Q: What does DFT (PBEsol) give for M'-LuTaO4 in P2/c (-0.75% biaxial strain in the (010) plane)?
A: The hole effective mass mh* harmonically averaged over directions is 1.983 mₑ, the optical transition energy (median) is 8.515 eV, the energy difference ΔE with respect to the unstrained lattice is 1.637 meV per atom and the average of the two in-plane principal stresses (tension taken as positive) is -2.740 GPa.

Task: estimate the MACE-MPA-0 (machine-learned potential) result for trigonal AgRu4Ir in P3m1.
Answer: elastic stiffness constant C44 76.70 GPa, Voigt-Reuss-Hill Poisson ratio ν_VRH 0.293, aggregate compressional wave velocity VP 5.558 km s⁻¹, shear sound speed (polycrystalline) 3.005 km s⁻¹ and Debye characteristic temperature from elastic data 409.8 K

Q: What does r²SCAN+rVV10 give for monoclinic Ti2Al2O7 in C2/c?
A: The calculated smallest valence-to-conduction band gap at the same k-point is 4.175 eV.

Q: What does rMS-RPBEl give for monoclinic W4Nb2TaHf in C2/m?
A: The D(E) averaged from about 0.2 eV below to about 0.2 eV above EF is 0.946 states/eV per atom.